First-principles data

Calculations on a single Ti dopant in ZrO₂ at a relative chemical potential Δμ(O) of −3 eV with DFT-HSE06 yield an optical depth of the first electron of 2.53 eV and a binding energy of 0.000 eV.

Calculations on fourfold Cl beside Ti and Si in Y2O3 at Δμ(O) = −4.2 eV with DFT-HSE06 yield an optical depth of the first electron of 3.57 eV and a binding energy of 0.489 eV.